Simulation summary

r²SCAN+rVV10 predicts that Ba3OSi in Imma has a volume of 30.3 Å³/atom.
r²SCAN+rVV10 gives barium zirconium trisulfide in P63/mmc a hole mass (in the ab plane) of 0.94 m_e and a hole mass (along c) of 1.8 m_e.